formula	symmetry	method	theoretical band gap [eV]
FeNiPt3	C2/c	r2SCAN	0.00
Li<sub>5</sub>CuO<sub>2</sub>S	P4/mmm	r2SCAN	2.63
Na<sub>2</sub>Zr(OH)<sub>6</sub>	P-3	HSE06	6.91
Rb<sub>2</sub>KIF<sub>6</sub>	P-1	HSE06	5.02
Ti3Ir3Ge2Si	P-62m	r2SCAN	0.00
silver zinc cobalt fluoride (Ag<sub>2</sub>ZnCoF<sub>6</sub>)	P2<sub>1</sub>/c	r2SCAN+U	2.05
cobalt titanium nitride (CoTi<sub>6</sub>N<sub>4</sub>)	Cmcm	HSE06	0.00
potassium cerium hafnium sulfide (K<sub>4</sub>Ce<sub>3</sub>HfS<sub>8</sub>)	R-3m	HSE06	0.00
LaSbO<sub>2</sub>Se	Cmcm	HSE06	3.11
Si(NH<sub>2</sub>)<sub>2</sub>F<sub>2</sub>	C2/m	HSE06	7.50
Ga2Au2MgLa	P-3m1, no. 164	r2SCAN	0.00
Sc<sub>4</sub>NS	C2/m	r2SCAN	0.00
Cd(C<sub>2</sub>H<sub>6</sub>OS)<sub>2</sub>(SCN)<sub>2</sub>	P-1	HSE06	5.21
radium silver fluoride (Ra<sub>2</sub>AgF<sub>6</sub>)	Cmce	HSE06	2.71
strontium tin fluoride (SrSn<sub>2</sub>F<sub>11</sub>)	Cmmm	HSE06	4.48
copper iron aluminum selenide (CuFeAlSe<sub>4</sub>)	P4<sub>1</sub>22	HSE06	0.00